First-principles data

1. TlPuBr6 (space group R-3): r2SCAN+rVV10 size of the spin moment per plutonium atom with spin-orbit interaction included 3.26 μ_B
2. Ag3IrCl6F2 (space group C2/m): r2SCAN meta-GGA size of the spin moment per iridium atom with spin-orbit interaction included 0.26 μ_B
3. NiPt5Bi (space group P4/mmm): r2SCAN meta-GGA size of the spin moment per nickel atom with spin-orbit interaction included 1.20 μ_B, size of the spin moment per platinum atom with spin-orbit interaction included 0.11 μ_B
4. RbKIrF6 (space group P312): r2SCAN meta-GGA size of the spin moment per iridium atom with spin-orbit interaction included 0.06 μ_B
5. K2AgPu2S6 (space group C2/m): r2SCAN+rVV10 size of the spin moment per silver atom with spin-orbit interaction included 0.20 μ_B
6. CaIrF6 (space group R-3): r2SCAN meta-GGA size of the spin moment per iridium atom with spin-orbit interaction included 0.09 μ_B, net spin moment with SOC 0.17 μB per formula unit
7. Ca2GaIrO6 (space group C2/m): r2SCAN meta-GGA size of the spin moment per iridium atom with spin-orbit interaction included 0.59 μ_B
8. Li2PbIrO6 (space group R3): r2SCAN meta-GGA size of the spin moment per iridium atom with spin-orbit interaction included 0.92 μ_B
9. PuBr2Cl3 (space group Cm): r2SCAN+rVV10 size of the spin moment per plutonium atom with spin-orbit interaction included 3.13 μ_B, size of the spin moment per bromine atom with spin-orbit interaction included 0.12 μ_B
10. Tl3IrF7 (space group Cm): r2SCAN+rVV10 size of the spin moment per iridium atom with spin-orbit interaction included 0.07 μ_B
11. K2Li2IrO4 (space group C2/m): r2SCAN meta-GGA size of the spin moment per iridium atom with spin-orbit interaction included 0.33 μ_B, net spin moment with SOC 0.69 μB per formula unit
12. Sr2ZrIrO6 (space group P21/c): r2SCAN meta-GGA size of the spin moment per iridium atom with spin-orbit interaction included 0.12 μ_B, net spin moment with SOC 0.04 μB per formula unit